At the r2SCAN level, RbGaGeBr$_{6}$ (P312) shows a mean electronic relative permittivity of 3.473 and a long-wavelength refractive index (mean over directions) of 1.864.
At the PET-OMat-S (machine-learned potential) level, ordered SrMgSe$_{0.5}$S$_{1.5}$ (Pmm2) shows a shear modulus (Hill average) of 25.12 GPa, a Young's modulus (Hill average) of 64.49 GPa, a highest zone-centre vibration of the computed cell of 362.6 cm⁻¹, a Poisson's ratio (Hill average) of 0.284, a longitudinal speed of sound in a polycrystal of 4.954 km/s and a transverse speed of sound in a polycrystal of 2.723 km/s.
Experiment gives CuNbO3 (C2/m) a band gap of 2.0 eV (approximate value). At the PBEsol+U level, CuNbO$_{3}$ (C2/m) shows a calculated band gap of 1.87 eV.
According to PBEsol+DMFT, MnFeF$_{6}$ (R-3) (remark: not the ground state) has a largest lasting moment of a d shell in the paramagnet of 4.795 μB and a largest instantaneous moment of a d shell of 4.814 μB.
At the N12 level, MgYAlPb$_{2}$ (P3m1) (remark: without LO-TO splitting) shows a highest zone-center phonon of 228 cm-1.
At the r2SCAN level, α-vanadia (Pmmn) (biaxially strained by +3% in the (100) plane) shows an energy relative to the unstrained cell of 7.078 meV/atom and a mean in-plane stress, positive in tension of 2.687 GPa.
According to LDA, AuAgZn2 (Fm-3m) (on the lattice of ScAgZn2) has a density of states within about 0.2 eV of the Fermi level of 0.238 states/eV per atom and a mean Fermi velocity of 14.22 10⁵ m/s.
According to PET-MAD-S 1.6 (machine-learned potential), ordered Cd$_{0.5}$Zn$_{0.5}$S$_{0.5}$Se$_{0.5}$ (P3m1) (biaxially strained by -1.6% in the (0001) plane) has a lowest optical phonon at the zone centre (negative if imaginary) of 25.75 cm⁻¹.